Computed values

| formula | symmetry | case | method | remark | result |
|---|---|---|---|---|---|
| Hf2CrPt | P4/mmm | - | HSE06 | - | atomic volume 17.7 Å³ per atom |
| tetragonal Ni3Sb | I4/mmm | - | r2SCAN | without LO-TO splitting | top zone-centre optical mode 253 cm⁻¹ |
| monoclinic CdN3 | P2_1/c | external pressure of 4 GPa | HSE06+D3 | - | calculated band gap 1.28 eV |
| hexagonal Pt5Cu | P-62m | - | PBEsol | - | near-Fermi-level density of states (DOS, window half-width ≈ 0.2 eV) 1.587 states/eV per atom; energy difference ΔE with respect to the Cmmm phase 88.99 meV per atom |
| tetragonal PbGe9 | I-4m2 | -0.5% biaxial strain parallel to (100) | GFN1-xTB (tight binding) | - | near-Fermi-level density of states (DOS, window half-width ≈ 0.2 eV) 0.081 states/eV per atom; E(ε) − E(0) 0.394 meV per atom; mean in-plane normal stress in the tension-positive convention -0.455 GPa |
| rhombohedral LaAu | R-3m | - | PBEsol | - | near-Fermi-level density of states (DOS, window half-width ≈ 0.2 eV) 0.944 states/eV per atom; average Fermi velocity 4.535 10⁵ m/s; energy difference ΔE with respect to the Pnma phase 153.0 meV per atom; polycrystalline shear modulus in the Voigt-Reuss-Hill approximation 9.74 GPa; Hill Young's modulus E_H 27.84 GPa; Poisson's ratio (Hill) 0.428 |
| lithium niobate-type ZnGeO3 | - | external pressure of 1.5 GPa | TASK | - | m_e* 0.29 m0 |
| Ag5Pt4Ni | Pmmm | - | HSEsol | - | calculated band gap 0.00 eV |
| monoclinic LiFeI4 | P2/m | collinear AFM, moments changing sign from one (001) plane to the next | HSE06 | doubtful: a label or description may not fit the structure that was computed | calculated band gap 1.03 eV |
| Ti3MoC4 | R-3m | - | vdW-DF-cx | - | near-Fermi-level density of states (DOS, window half-width ≈ 0.2 eV) 0.297 states/eV per atom |
| hexagonal ZrMn6GaSn5 | P-6m2 | - | optPBE-vdW | - | atomic volume 17.1 Å³ per atom |
| Nb9S8 | P1 | - | PBEsol | - | near-Fermi-level density of states (DOS, window half-width ≈ 0.4 eV) 0.449 states/eV per atom |